When rhombohedral K$_2$AuZn in R3m is calculated with rev-vdW-DF2, the density is 3.75 g/cm³, the energy above competing phases is 10 meV/atom and the states at Fermi level is 0.51 per eV per atom.
When KAu3Tl4 in P4/mmm is calculated with r2SCAN meta-GGA, the density is 10.74 g/cm³, the energy above competing phases is 15 meV/atom, the cohesive energy is 2.58 eV/atom and the states at Fermi level is 0.41 per eV per atom.
When orthorhombic Ca$_3$Cu$_3$Ga$_8$ in Immm is calculated with r2SCAN+rVV10, the density is 5.87 g/cm³, the energy above competing phases is 22 meV/atom, the cohesive energy is 3.52 eV/atom and the states at Fermi level is 0.25 per eV per atom.
When trigonal RbAu$_3$Se$_2$ in P-3m1 is calculated with r2SCAN+rVV10, the density is 8.30 g/cm³, the energy above competing phases is 24 meV/atom and the cohesive energy is 3.38 eV/atom.
We ran r2SCAN meta-GGA on orthorhombic PrPt$_2$Si in Pnma and found that its density is 12.40 g/cm³, its energy above competing phases is 66 meV/atom and its states at Fermi level is 0.31 per eV per atom.
When rhombohedral ZnAlSbTe in R3m is calculated with r2SCAN+rVV10, the density is 4.89 g/cm³, the energy above competing phases is 137 meV/atom and the cohesive energy is 2.93 eV/atom.
We ran r2SCAN meta-GGA on rhombohedral Zn$_3$InAlO$_6$ in R3m and found that its density is 5.72 g/cm³, its energy above competing phases is 34 meV/atom and its cohesive energy is 4.53 eV/atom.
We ran r2SCAN meta-GGA on triclinic Mg$_7$WO$_8$(O$_2$)$_4$ in P1 and found that its density is 4.22 g/cm³, its energy above competing phases is 294 meV/atom and its cohesive energy is 4.59 eV/atom.